| Compound | System | Theory | Remark | Result |
|---|---|---|---|---|
| gaseous Si(OH)(OMe)3 | name: hydroxytrimethoxysilane | G0W0@ωB97X-D3(BJ)//ωB97X-D3(BJ) | not checked against measurements | binding energy of occupied level 15 (counted from the highest, with levels of like energy grouped) 22.5 eV; binding energy of occupied level 16 (counted from the highest, with levels of like energy grouped) 22.9 eV; binding energy of occupied level 17 (counted from the highest, with levels of like energy grouped) 31.1 eV; binding energy of occupied level 18 (counted from the highest, with levels of like energy grouped) 32.1 eV |
| gaseous GeMe3(dmp) | name: (3-dimethylaminopropyl)trimethylgermane | G0W0@ωB97X-D3(BJ)//ωB97X-D3(BJ) | not checked against measurements | binding energy of occupied level 15 (counted from the highest, with levels of like energy grouped) 20.2 eV; binding energy of occupied level 16 (counted from the highest, with levels of like energy grouped) 21.8 eV; binding energy of occupied level 17 (counted from the highest, with levels of like energy grouped) 22.0 eV; binding energy of occupied level 18 (counted from the highest, with levels of like energy grouped) 22.7 eV; binding energy of occupied level 19 (counted from the highest, with levels of like energy grouped) 22.9 eV; binding energy of occupied level 20 (counted from the highest, with levels of like energy grouped) 24.5 eV |